## FeGe2Rh (No. 26)
r2SCAN results
mean Bader charge (Fe): 0.32 e
mean Bader charge (Rh): -0.47 e
mean Bader charge (Ge): 0.08 e

## BaCa4Ag2 (P21/m)
r2SCAN results
resistivity times mean free path along worst axis: 33.1 ×10⁻¹⁶ Ω m²
spin polarisation of current: -3 %

## Bi3Cl4EuO4 (No. 25)
r2SCAN+rVV10 shifted to the HSE06 gap results
refractive index at long wavelengths: 2.21
electronic permittivity: 4.89
refractive index at 589 nm: 2.46
birefringence at long wavelengths: 0.148
birefringence at 589 nm: 0.292
onset of direct absorption at 1 per μm: 2.03 eV

## Ag3Cl3F (No. 63)
r2SCAN+rVV10 results
magnetisation: 0.028 T
spin polarisation at Fermi level: -22 %

## ZnV3O8 (P21/m)
HSE06 results
computed band gap: 2.11 eV

## K2NdP2S7 (P21/c)
r2SCAN+rVV10 results
shear modulus: 11.6 GPa
Young's modulus: 30.2 GPa
Poisson ratio: 0.30
density: 2.81 g/cm³
hydrostatic bulk modulus: 23.7 GPa
universal anisotropy index: 1.4

## AlCuNi (No. 63)
r2SCAN results
shear modulus: 64.9 GPa
Young's modulus: 173 GPa
Poisson ratio: 0.33
density: 7.07 g/cm³
hydrostatic bulk modulus: 170 GPa
universal anisotropy index: 5.1

## FeLi5O4 (No. 61)
r2SCAN+U results
field gradient Vzz (Fe): -5.31 ×10²¹ V/m²
field gradient's asymmetry (Fe): 0.37

## C14H19NO5 (P1)
r2SCAN+rVV10 results
elastic constant (C11): 25.7 GPa
elastic constant (C12): 11.1 GPa
elastic constant (C13): 6.5 GPa
elastic constant (C22): 16.6 GPa
elastic constant (C23): 6.0 GPa
elastic constant (C33): 23.3 GPa

## Be2K2MgSe4 (No. 12)
r2SCAN shifted to the HSE06 gap results
onset of direct absorption at 1 per μm: 3.84 eV
computed onset above band gap: 0.21 eV
onset of direct absorption at 10 per μm: 4.71 eV
direct absorption at 589 nm: 0.00 per μm
efficiency of an ideal solar cell 0.5 μm thick by direct absorption: 0.2 %

## NTiZr (No. 12)
r2SCAN results
states at the Fermi level per eV per atom of its element (Zr 4d): 0.79
states at the Fermi level per eV per atom of its element (Ti 3d): 0.99
states at the Fermi level per eV per atom of its element (N 2p): 0.076

## MnRhSb6 (No. 12)
HSE06 results
computed band gap: 0.00 eV

## In2LaPd8 (No. 12)
r2SCAN results
plasma frequency: 3.82 eV
rms Fermi velocity: 5.06 ×10⁵ m/s
resistivity times mean free path: 18.3 ×10⁻¹⁶ Ω m²
lowest plasma frequency: 3.44 eV
highest plasma frequency: 4.07 eV
resistivity times mean free path along best axis: 16.8 ×10⁻¹⁶ Ω m²

## C14H12BrNO (P-1)
r2SCAN+rVV10 results
hole mass (along a): 7.3 m_e

## AgXeF9 (I4/m)
r2SCAN+rVV10 results
field gradient Vzz (Ag): -21.7 ×10²¹ V/m²
field gradient's asymmetry (Ag): 0.13
field gradient Vzz (Xe): -50.4 ×10²¹ V/m²
field gradient's asymmetry (Xe): 0.00
quadrupole coupling size (Xe): 139 MHz
highest NQR line (Xe): 69.4 MHz

## CaPSbSrZn (No. 36)
r2SCAN+rVV10 results
mean Bader basin volume (Sr): 19.6 Å³
mean Bader basin volume (Ca): 15.2 Å³
mean Bader basin volume (Zn): 18.8 Å³
mean Bader basin volume (Sb): 46.1 Å³
mean Bader basin volume (P): 35.7 Å³

## Al5Ca4InSr (No. 187)
r2SCAN results
interband ε2 (3 eV): 11
interband ε2 (5 eV): 4.3

## AgPuO3 (Pnma)
r2SCAN shifted to the HSE06 gap results
refractive index at long wavelengths: 2.62
electronic permittivity: 6.88
refractive index at 589 nm: 3.29
birefringence at long wavelengths: 0.021
birefringence at 589 nm: 0.110
onset of direct absorption at 1 per μm: 2.00 eV

## Al13Mn2 (No. 2)
r2SCAN results
resistivity times mean free path along worst axis: 26.0 ×10⁻¹⁶ Ω m²

## Fe4MnZr5 (No. 123)
r2SCAN results
nearest neighbours (Zr–Fe): 2.72 Å
nearest neighbours (Zr–Mn): 2.92 Å

## GaYZn (No. 187)
r2SCAN results
colour CIELAB (L*): 72
colour CIELAB (a*): 9
colour CIELAB (b*): 4
colour CIELAB (C*): 9

## CsI2Li (No. 36)
r2SCAN+rVV10 results
volume: 39.4 Å³/atom

## PPd5Zn (No. 123)
r2SCAN results
permittivity at 633 nm (ε1): -4.0
permittivity at 633 nm (ε2): 25

## Ga2La5Te2 (No. 64)
r2SCAN+rVV10 results
shear modulus: 21.8 GPa
Young's modulus: 57.4 GPa
Poisson ratio: 0.32
density: 6.44 g/cm³
hydrostatic bulk modulus: 51.7 GPa
universal anisotropy index: 0.64